DD-PBE0 on HSE06 geometries gives the oxygen-vacancy pair (O(N)–V(N)) in disilicon dinitride oxide (space group Cmc21) (charge -1, spin 1/2, about C1 symmetry, nucleus: Si with 1 O at 1.70 Å, 1 N at 1.88 Å and 2 Si at 2.25 to 2.36 Å, with the most spin) (remark: the isotropic part lacks core polarization) a ²⁹Si a_iso of -465 MHz and an anisotropic ²⁹Si hyperfine constant b (A∥ = a + 2b) of -25.1 MHz. r2SCAN with half a core hole predicts that an O atom (neighbours Ga at 1.84 Å (which has 4 O), Zn at 1.95 Å (4 O), Ga at 1.98 Å (5 O)) in a-InGaZnO (In:Ga:Zn = 1:2:1) (defect-free, melt-quenched sample 4, broadened by 1 eV, energy scale aligned to the experimental peak of ZnO) (remark: such values missed their lab check; a learned potential made the glass) has a photon energy at which the O K-edge absorption cross section first reaches 0.25 Mb of 532.54 eV, a spectral centroid Ec of the oxygen K-edge absorption in the range 528 to 548 eV of 539.05 eV, a 1st peak energy in O K-XANES (of 5 peaks) of 534.4 eV, an O K-edge absorption peak energy (2nd of 5 peaks) of 537.6 eV, an O K-edge absorption peak energy (3rd of 5 peaks) of 539.5 eV and an O K-edge NEXAFS peak position (4th of 5) of 542.4 eV. r2SCAN+rVV10 predicts that the etch step (*O)2Si(OH)2 + H2O(g) → (*O)Si(OH)3 + *OH (H2O breaking the Si-O back bond, with a neighbouring group of the surface as the proton's relay) on α-quartz SiO2(0001) with 9.7 geminal silanols per nm² (1.44 nm² cell) has a TS imaginary frequency (lower bound) of 571 cm-1. HISS gives F on O's site in amorphous In-Ga-Zn oxide (In:Ga:Zn = 1:3:6) (at an O site originally bonded to In at 2.12 Å, Zn at 2.15 Å, In at 2.29 Å, In at 2.41 Å, Fermi level at the conduction band minimum, against ½F2 and ½O2) (remark: a learned potential made the glass; not checked against measurements; one site in one model) a formation energy at charge +1 of -0.81 eV and a formation energy at charge -1 of -0.86 eV.